- Hf$_6$Fe$_5$Ni(001) slab (#71), film thickness 19.8 Å: HSE calculated band gap 0.00 eV
- Pb$_2$HgS$_2$I$_2$(010) slab (#12), film thickness 8.9 Å: HSE calculated smallest direct gap 3.143 eV